According to r²SCAN+rVV10, the band of the skeletal bend at CH bonded to two C and Hf (mixed with the skeletal bend at Hf bonded to five C, N and two O; bend of CH bonded to two C and Hf; 2 modes per cell) at the reacting site before the step O-H* + (O)2Hf(C5H5)(NMe2)* → (O)3Hf(C5H5)* + HNMe2 (earlier: HfCp(NMe2)3 binds at O-H and loses NMe2 as HNMe2, then the grafted group loses NMe2 as HNMe2 to another O-H) on amorphous SiO2 with 4.1 OH per nm² (1.5 nm² cell) (remark: not checked against measurements; one small patch, and a learned potential made the glass) has an IR band intensity per simulation cell (electric field along the surface normal) of 0.3 km/mol.